Calculated properties

Formula	Case	Theory	Remark	Result
a-In-Ga-Zn-O (In:Ga:Zn = 3:1:1) containing an O_i defect	at a site where it rests at charge 0 as a peroxide ion, with O bonded to Zn at 2.00 Å, In at 2.19 Å, In at 2.21 Å, and O bonded to In at 2.33 Å, In at 2.42 Å, Zn at 2.50 Å, In at 2.55 Å, Fermi level at the conduction band minimum, against ½O2	r²SCAN	a learned potential made the glass; not checked against measurements, and a related check on crystals missed; one site in one model	E_f (q = 0) 0.83 eV; E_f (q = -2) -0.13 eV
the reaction Rh(cod)(Cp)* → Rh(Cp)* + cod* on Rh(111) precovered with 5.1 O per nm²	1.57 nm² cell, cod: 1,5-cyclooctadiene	harmonic transition-state theory on r2SCAN+rVV10//rev-vdW-DF2	the same calculation in rev-vdW-DF2 missed its lab check on clean surfaces' barriers; any barrier to entering the layer is left out; DFT didn't follow the whole path; the slab's lower magnetic state isn't used; may be too fast, as any rise to the separated fragments isn't counted	log10(s_r) at 300 °C, with s_r the reactive sticking coefficient without blocking by the layer -4.3